BeCo2Ti(01-12) slab [R-3m]; r2SCAN; surface energy γ: 2.56 J/m2
Mg2O3Sr [Pmmn]; r2SCAN; calculated smallest direct gap: 3.93 eV
I2SiY2 [P-3m1]; r2SCAN; magnetic moment: 0.00 Bohr magnetons per atom
CCu3LaO5 [Pcca]; r2SCAN+rVV10; D_calc: 5.25 g/cm^3; energy relative to competing phases: 89 meV/atom; cohesive energy of the solid: 5.49 eV atom⁻¹
InPaO4 [Pbcn]; HSE06; calculated electronic band gap: 4.88 eV
MnTe2Ti [R-3m]; r2SCAN; calculated smallest direct gap: 0.26 eV
CuAl2-type FeSn2(101) slab; r2SCAN; work function Φ: 4.29 eV
MoP [Pnma]; r2SCAN; magnetic moment: 0.00 Bohr magnetons per atom
Ga2HfN5Ta [Cm]; r2SCAN; magnetic moment: 0.00 Bohr magnetons per atom
Au2O5Pb [P1]; r2SCAN+rVV10; D_calc: 9.81 g/cm^3; energy relative to competing phases: 57 meV/atom; cohesive energy of the solid: 3.62 eV atom⁻¹; density of states at the Fermi level: 0.06 per eV per atom
orthorhombic GeNi [Pnma]; r2SCAN; D_calc: 8.20 g/cm^3; energy relative to competing phases: -38 meV/atom; cohesive energy of the solid: 4.53 eV atom⁻¹; density of states at the Fermi level: 0.29 per eV per atom
Co2MnSi(010) slab [Imm2]; r2SCAN; work function Φ: 4.53 eV